| crystal | symmetry | system | experiment | method | remark | result |
|---|---|---|---|---|---|---|
| ZrNbAl4 | F-43m | +0.5% biaxial strain in the (001) plane | - | r²SCAN | - | lowest zone-center optical phonon frequency (negative if imaginary) 153.8 cm⁻¹ |
| orthorhombic Au4CuSn3 | No. 25 | - | - | PET-MAD-S 1.6 (machine-learned potential) | - | incompressibility 85 GPa |
| tetragonal Mg3BeAs2O | No. 123 | - | - | GGA-PBEsol | - | volume per atom 18.5 Å³ per atom |
| orthorhombic MnNiIrPt | No. 47 | on the lattice of VNiIrPt | - | PBEsol+SOC | - | total magnetic moment per atom 0.88 Bohr magnetons per atom |
| tetragonal Co4Si | No. 87 | - | - | MACE-MPA-0 (machine-learned potential) | without LO-TO splitting | ω_max(Γ) 268 cm⁻¹ |
| monoclinic Cu2Te2S | No. 12 | -1.5% biaxial strain in the (001) plane | - | GGA-PBEsol | - | calculated E_g 0.00 eV |
| orthorhombic YLuO3 | No. 62 | +4.5% biaxial strain in the (001) plane | - | r²SCAN | - | lowest zone-center optical phonon frequency (negative if imaginary) 66.46 cm⁻¹; ε_∞ (isotropic average) 4.123; long-wavelength refractive index n_∞ averaged over polarisation directions 2.031 |
| rhombohedral Hg2Zn3S2Te3 | No. 160 | +3% shear strain between [1-100] and [11-20] | - | GGA-PBEsol | doubtful: differences from other cells or methods may come from unequal k-meshes, smearings or other settings; without LO-TO splitting | ω_max(Γ) 308 cm⁻¹ |
| half-Heusler ZrPdSn | - | +2% biaxial strain in the (111) plane | - | evGW@r2SCAN | - | calculated E_g 0.63 eV |
| tetragonal CaY2Cu2Au | No. 107 | - | - | r2SCAN+D3(BJ)-ATM | - | formation energy from the elements -0.41 eV atom⁻¹ |
| orthorhombic PdS2F | No. 20 | - | - | GGA-PBEsol | - | Debye characteristic temperature from elastic data 304.3 K |
| zinc-blende SrO | - | - | SrO (phase not stated): band gap = 5.7 eV (indirect, approximate) | r²SCAN | - | calculated E_g 2.89 eV |
| monoclinic Cd4Zn2SeS3Te2 | No. 5 | -4.5% biaxial strain in the (001) plane, other dimensions held | - | AM05 | - | calculated lowest direct band-gap energy E_dir 0.801 eV |
| BaSrZnP2 | Cmc21 | - | - | GLLB-SC | - | calculated E_g 1.59 eV |
| monoclinic InAl6Sb3As4 | No. 12 | - | - | PET-MAD-S 1.6 (machine-learned potential) | - | shear modulus (VRH average) 29.46 GPa; VRH-averaged elastic modulus E 77.58 GPa; Poisson's ratio ν_H in the Hill approximation 0.317; longitudinal sound speed in the polycrystalline material 4.565 km/s; polycrystalline shear wave velocity 2.364 km/s; Debye characteristic temperature from elastic data 284.7 K |
| BeHgGeS4 | I-4 | - | - | HSE | - | volume per atom 21.1 Å³ per atom |
| NaCl-type MgTe | - | at 1 GPa | - | G0W0+BSE | - | n(589 nm) with excitonic effects 3.111 |
| cubic ordered Cd0.75Zn0.25O | No. 215 | -1% biaxial strain in the (110) plane | - | WC | - | lowest zone-center optical phonon frequency (negative if imaginary) 63.84 cm⁻¹ |
| TiTaSi2 | Pmc21 | - | - | GGA-PBEsol | - | near-Fermi-level density of states (DOS, window half-width ≈ 0.2 eV) 0.521 states/eV per atom; shear modulus (VRH average) 105.2 GPa; VRH-averaged elastic modulus E 265.5 GPa; Poisson's ratio ν_H in the Hill approximation 0.262; longitudinal sound speed in the polycrystalline material 6.371 km/s; polycrystalline shear wave velocity 3.618 km/s |
| rhombohedral ordered Ba0.25Sr0.75Si2 | No. 155 | - | - | PET-OMAD-S (machine-learned potential) | - | volume per atom 23.3 Å³ per atom |
| tetragonal SrCa2LaRh | No. 123 | - | - | HSE | - | calculated E_g 0.00 eV |
| BaZnInSn | R3m | - | - | r²SCAN | - | volume per atom 30.4 Å³ per atom |
| orthorhombic Gd3C | No. 71 | - | - | PET-OMat-S (machine-learned potential) | without LO-TO splitting | ω_max(Γ) 325 cm⁻¹ |
| Mg2SnGeAs4 | I-4 | - | - | r²SCAN | - | volume per atom 26.1 Å³ per atom |